DFT results

When rhombohedral CoSb2Te4 (R-3m, rhombohedral) is calculated with rev-vdW-DF2, the cell volume per atom is 27.5 Å^3/atom.

We ran r2SCAN on orthorhombic NbV3O8 (Cmmm, orthorhombic) and found that its a-axis lattice constant is 6.489 Å, its b-axis lattice constant is 6.526 Å and its c is 5.840 Å.

When orthorhombic ordered Hf0.5Zr0.5Si2 (F222, orthorhombic) is calculated with r2SCAN, the density of states within about 0.4 eV of the Fermi energy is 0.302 states/eV per atom.

When the (100) surface plane of tetragonal Sr2TiSnO6 (I4/m, tetragonal) (t_film = 5.6 Å) is calculated with r2SCAN, the surface energy is 1.10 J/m².

When CsCl-type YZn is calculated with optB88-vdW (remark: doubtful), the density of states within about 0.4 eV of the Fermi energy is 0.922 states/eV per atom.

When a Nb_Ti center (site 2 of 2) in orthorhombic ordered Hf0.25Ti0.75O2 (Immm, orthorhombic) (1/9 substitution) is calculated with PBEsol, the substitutional energy is 1.38 eV.

When the (110) surface plane of tetragonal RuPdZnPb (P4mm, tetragonal) (t_film = 4.6 Å) is calculated with MACE-MPA-0 (machine-learned potential), the surface energy is 0.65 J/m².

Measurements on GaN (P63mc) find an electron affinity of 4.1 eV (n-type). We ran HSE06@PBE on the (110) surface plane of beta-GaN (t_film = 9.5 Å) and found that its CBM depth below vacuum is 3.85 eV.

When a thin (001)-oriented layer of Nb (thickness ≈ 10 Å, Ag substituted for the outermost Nb) is calculated with PBE, the density of states within about 0.2 eV of the Fermi energy is 1.029 states/eV per atom.

When the (11-20) surface plane of rhombohedral ordered Mg0.2Zn0.8Te (R3m, rhombohedral) (t_film = 4.3 Å) is calculated with r2SCAN, the average nearest-neighbor distance is 2.593 Å, the slab thickness d between the centres of the outermost atoms is 3.015 Å and the minimum nearest-neighbour distance is 2.568 Å.

When a 2D sheet of rhombohedral Sb2SSeTe (R3m, rhombohedral) (layer count 3) is calculated with PBE+D3(BJ) (remark: doubtful), the CBM depth below vacuum is 4.49 eV.

As measured, bulk TlBr (cubic, Pm-3m) has a band gap of 2.68 eV (298 K). We ran optB88-vdW on the (001) surface plane of NaCl-type TlBr (t_film = 6.8 Å) and found that its theoretical energy band gap is 3.08 eV.

When the (100) surface plane of orthorhombic ordered PdGe0.5Si0.5 (Pmn2_1, orthorhombic) (t_film = 6.9 Å) is calculated with r2SCAN, the density of states within about 0.2 eV of the Fermi energy is 0.335 states/eV per atom.

We ran HSE06@PBE on the (110) surface plane of tetragonal ordered Ge0.5Si0.5O2 (I4_1md, tetragonal) (t_film = 8.6 Å) and found that its theoretical energy band gap is 4.87 eV.

When the (11-20) surface plane of hexagonal LiFeN (P6_3mc, hexagonal) (t_film = 7.3 Å) is calculated with PBEsol (remark: doubtful), the average nearest-neighbor distance is 1.850 Å, the slab thickness d between the centres of the outermost atoms is 6.166 Å and the minimum nearest-neighbour distance is 1.713 Å.

When the (101) surface plane of tetragonal Na2Au (I4/mcm, tetragonal) (t_film = 10.9 Å) is calculated with LDA, the density of states within about 0.2 eV of the Fermi energy is 0.310 states/eV per atom.

When a Mn_Ru center in rhombohedral Ru2CoNiAl4 (R-3m, rhombohedral) (1/8 substitution) is calculated with PW91 (remark: doubtful: it includes the strain energy of another functional's geometry), the substitutional energy is 1.27 eV.

When a 2D sheet of hexagonal GaTe (P6_3/mmc, hexagonal) (layer count 3) is calculated with LDA, the CBM depth below vacuum is 4.39 eV.

We ran PET-OMat-S (machine-learned potential) on trigonal CoNiCu (P3m1, trigonal) and found that its bulk modulus K is 177 GPa.

We ran PBEsol on the (100) surface of W2MoSi6 (C2/m) (5.9 Å film) and found that its vacuum work function is 4.97 eV.

When the (100) surface plane of orthorhombic PbSiO4 (Pmn2_1, orthorhombic) (t_film = 7.5 Å) is calculated with PBE, the ionization energy is 6.28 eV.

When a thin (11-20)-oriented layer of B2NP (film thickness ~7 Å, plane indexed on the ordered lattice, As replacing the outermost P atoms) is calculated with r2SCAN+D4, the ionization energy is 5.01 eV.

We ran PBEsol on a neutral v_In center (site 1 of 3) in trigonal YSc2In3N6 (P3m1, trigonal) (36-site supercell, all Δμ = 0 relative to the elemental phases) and found that its energy of formation is 4.86 eV.

When the (100) surface of PtNiSi2 (Pmn21) (5.2 Å film) is calculated with PBEsol, the vacuum work function is 4.78 eV.